CrFe4Ir4 in I4/mmm
functional: MACE-MPA-0 (machine-learned potential)
remark: doubtful: the cell and its end members may not have kept one structure
energy of mixing from Fe5Ir4 and Cr5Ir4 in the I4/mmm structure: -4.270 meV/atom

Cr4FeIr4 in Imm2
functional: DFT-r2SCAN
remark: doubtful: the cell and its end members may not have kept one structure
energy of mixing from Fe5Ir4 and Cr5Ir4 in the I4/mmm structure: 65.13 meV/atom